{"formula": "AlH(dmap) adsorbed on Al-terminated NiAl(100)", "case": "dmap: 1-dimethylamino-2-propoxide", "xc": "rev-vdW-DF2", "C–O bond distance in the adsorbate [Å]": 1.44, "Al–N bond distance in the adsorbate [Å]": 2.08, "longest C–N bond in the adsorbed species [Å]": 1.49, "Al–H bond distance in the adsorbate [Å]": 1.82}
{"formula": "AlH2(dmap) adsorbed on Al/Cu-terminated η2-CuAl(001) (axes b < c < a)", "case": "dmap: 1-dimethylamino-2-propoxide", "xc": "rev-vdW-DF2", "C–O bond distance in the adsorbate [Å]": 1.43, "Al–N bond distance in the adsorbate [Å]": 2.09, "longest C–N bond in the adsorbed species [Å]": 1.49, "longest Al–H bond in the adsorbed species [Å]": 1.79}